Simulation summary

1. Mo(110)/w-Al₀.₆₇Sc₀.₃₃N(0001)/Mo(110) capacitor in short circuit, 8 cation planes thick, ordered alloy with zigzag chains of the rarer cation, bcc Mo strained to fit the film, abrupt single-domain model, with Nb in place of the metal of the electrode's first plane at its top interface, at the bottom electrode: LDA on r2SCAN+rVV10 geometries (remark: the same calculation in r2SCAN+rVV10 missed its lab check; includes any change in the interface's bonding) change in electron Schottky barrier height on polarization reversal (P away from minus toward the electrode) -0.37 eV
2. amorphous ternary oxide containing indium and zinc in a mole ratio of 1 to 2, O atom (bonded to 2 In and 2 Zn; 2.96 Å from the defect) at an O vacancy holding one H (charge -1; as H on metal; the missing O was bonded to 4 Zn; nearest metals Zn at 1.7 Å, Zn at 1.7 Å, Zn at 1.9 Å, Zn at 2.3 Å and Zn at 3.2 Å): r2SCAN (remark: not checked against measurements; a learned potential made the glass; it may ionize in a larger cell; metals trap two of the electrons, and in HSE06 such forms are almost never as stable as charge +1; without the cell's charged background, about 0.2 eV higher per unit of positive charge; with the core hole its sign may differ) initial-state O 1s core-level binding energy shift relative to the O average in the defect-free film 0.25 eV, initial-state O 1s core-level shift (CLS) from the same atom's binding energy in the pristine structure -0.05 eV
3. amorphous ternary oxide containing gallium and zinc in a mole ratio of 1 to 2, O atom (neighbours Ga at 1.84 Å (which has 4 O), Zn at 1.91 Å (4 O), Ga at 1.94 Å (5 O)), defect-free quenched configuration #4, spectral broadening 1 eV, measured ZnO peak used as the energy calibration standard: r2SCAN with a full core hole (remark: such values missed their lab check; a learned potential made the glass) oxygen K-edge photoabsorption onset (defined by σ reaching 0.25 Mb) 532.60 eV, absorption-weighted mean photon energy ⟨E⟩ at the O K edge from 528 to 548 eV 538.72 eV, position of the only O K-edge absorption peak 534.5 eV
4. bond-breaking step that turns adsorbed CH₃CH₂CH into adsorbed CH₃CH₂C plus hydrogen adatom on Si/Ti-terminated Ti₅Si₃(0001): harmonic transition-state theory on rev-vdW-DF2 (remark: this method missed its lab check on barriers; the program warned about an electronic state) base-10 logarithm of the forward reaction rate constant in s⁻¹ at 200 °C 9.0, base-10 logarithm of the forward reaction rate constant in s⁻¹ at 300 °C 9.7, base-10 logarithm of the forward reaction rate constant in s⁻¹ at 400 °C 10.1, log10 of the reverse rate constant in s⁻¹ at 300 °C, per site at unit coverages -0.3
5. HfN (Fm3̄m, #225), free-standing 0.65 nm thick (111) film, 5-atomic-layer slab with two Hf-terminated surfaces: PBEsol on rescaled r2SCAN geometries (remark: not checked against measurements) energy per atom relative to the bulk crystal at 0 K (excess atoms referenced to Hf metal) 0.497 eV per atom, nominal-area surface energy γ (0 K, excess atoms at the chemical potential of bulk Hf metal) 2.28 J m⁻²
6. reaction SiOCH(CH3)2* → CH3CH(CH3)O* + Si* on Si/Ti-terminated C54-TiSi2(131) (axes a < b < c): harmonic transition-state theory on r2SCAN+rVV10//rev-vdW-DF2 (remark: the same calculation in rev-vdW-DF2 missed its lab check on barriers) base-10 logarithm of the forward reaction rate constant in s⁻¹ at 200 °C 11.2, base-10 logarithm of the forward reaction rate constant in s⁻¹ at 300 °C 11.5, base-10 logarithm of the forward reaction rate constant in s⁻¹ at 400 °C 11.7, log10 of the reverse rate constant in s⁻¹ at 300 °C, per site at unit coverages 7.3
7. BH₃(ads) on Mo(110) with an initial acetylacetonate coverage of 2.3 per nm², 1.75 nm² cell, acac: acetylacetonate: r2SCAN+rVV10//rev-vdW-DF2 (remark: the same calculation in rev-vdW-DF2 missed its lab check on clean surfaces; the layer has a lower arrangement that the search missed) adsorption energy E_ads (negative = bound) -3.22 eV
8. a-InGaZnO (In:Ga:Zn = 1:1:2), Ga atom (bonded to 4 O; 4.00 Å from the defect) at an O vacancy holding two H (charge 0; as two H on metals; the missing O was bonded to 2 In and 2 Zn; nearest metals Zn at 1.8 Å, In at 2.2 Å, In at 2.4 Å, Zn at 2.6 Å and Ga at 3.3 Å): LAK on r2SCAN geometries (remark: such values missed their lab check; a learned potential made the glass) ⁷¹Ga quadrupolar coupling constant C_Q 15.4 MHz
9. Si(111)–CH₃ (one Si–CH₃ bond on each surface Si), surface C atom (bonded to 3 H, and to N of the adsorbate; 2.3 Å above the adsorbate-free surface's top heavy atom) beside reacted N2O (turned into CH3N2O (with CH3 from the slab, on Si)), θ = 0.87 nm⁻²: r2SCAN on r2SCAN+rVV10 geometries (remark: other products may be lower) ground-state QTAIM charge of C 0.31 e, Bader charge on core-ionised C, counting the hole's positive charge -0.80 e
10. TiI₄* + H* → TiI₃* + HI* on Al-terminated Al₃Ti(110) with a H precoverage of 17.1 per nm², in-plane cell area 1.4 nm²: harmonic transition-state theory on r2SCAN+rVV10//rev-vdW-DF2 (remark: the same calculation in rev-vdW-DF2 missed its lab check on clean surfaces' barriers; the surface itself rearranges; the layer rearranges into a higher form than its reference, and a lower one may exist; an adsorbed state may be short-lived; it may split as it lands; close to its periodic image, so may depend on the cell's size; the search may have missed a lower arrangement of the layer; may be too fast, as any rise to the separated fragments isn't counted) log10 of the forward rate constant in s⁻¹ at 200 °C, per site at unit coverages -2.6, log10 of the forward rate constant in s⁻¹ at 300 °C, per site at unit coverages 0.2, log10 of the forward rate constant in s⁻¹ at 400 °C, per site at unit coverages 2.1
11. bond-breaking step that turns adsorbed SiFCH₃ into adsorbed SiCH₃ plus fluorine adatom on Co/Si-terminated CoSi₂(110): harmonic transition-state theory on RPBE//rev-vdW-DF2 base-10 logarithm of the forward reaction rate constant in s⁻¹ at 200 °C 5.8, base-10 logarithm of the forward reaction rate constant in s⁻¹ at 300 °C 6.9, base-10 logarithm of the forward reaction rate constant in s⁻¹ at 400 °C 7.8, log10 of the reverse rate constant in s⁻¹ at 300 °C, per site at unit coverages 4.5
12. gaseous V(NEtMe)2, name: bis(ethylmethylamido)vanadium: binary-encounter-Bethe (BEB) theory on G0W0 levels//ωB97X-D3(BJ) (remark: not checked against measurements) total electron-impact ionization cross section at 50 eV 27.5 Å², total electron-impact ionization cross section at 70 eV 28.9 Å², total electron-impact ionization cross section at 100 eV 28.1 Å², total electron-impact ionization cross section at 200 eV 22.4 Å², total electron-impact ionization cross section at 500 eV 13.2 Å², total electron-impact ionization cross section at 1000 eV 8.01 Å²
13. cubic diamond (C), substitutional Ti atom, -1 charge state with 1 unpaired e⁻, excluding scattering by free carriers: r2SCAN + T-matrix and Boltzmann transport (remark: this method missed its lab check on dopants that give free carriers; leaves out scattering by the defect's spin or reorientation; rough, as it's largely extrapolated to long waves; rough, as its electronic state depends on the k-points) lattice thermal conductivity κL (300 K, 1e21 defects/cm³) 128 W m-1 K-1
14. F_O in amorphous In-Ga-Zn-O (In:Ga:Zn = 1:3:2): DD-PBE0 (remark: a learned potential made the glass; not checked against measurements; the sites that gave a value needn't be typical) σ(ΔE_rxn) over sites for filling V_O from ½F₂ (q = 0 → +1, EF = EC) 0.34 eV
15. short-circuited Al/BaTiO₃/Al heterostructure (tetragonal P4mm film, all layers (001)-oriented), 16 cation planes thick, ending in TiO2 below and BaO above, fcc Al strained to fit the film, started as one domain, polarized toward the top interface, polarity named as it started, at the interface that the polarization points away from: r2SCAN+rVV10 (remark: not checked against measurements; the film split into two opposed domains, so its polarization and field are only means; an electrode reconstructed) N_contacts/A for O(film)–Al(electrode) 12.7 per nm², minimum distance between O in the film and Al in the electrode 1.88 angstrom, mean contact distance d(O_film–Al_electrode) 1.88 angstrom, N_contacts/A for Ti(film)–Al(electrode) 25.4 per nm², minimum distance between Ti in the film and Al in the electrode 2.90 angstrom, mean contact distance d(Ti_film–Al_electrode) 2.90 angstrom
16. quartz-type GeO₂, Hf-vacancy pair (Hf_Ge–V_Ge), lowest formation energy configuration for each q: r2SCAN (remark: not checked against measurements) relaxation volume of the defect with charge 0 -17.3 Å³, formation energy sensitivity to equibiaxial tensile strain in the (001) plane for the defect with charge 0, ∂E_form/∂ε 124 meV/%, dE_f/dε for uniaxial stress ∥ [100] (ε > 0 in tension, q = 0, min. over orientations) -18 meV/%, rate of change of the formation energy with uniaxial-stress tensile strain along [100], q = 0, highest value over orientations 105 meV/%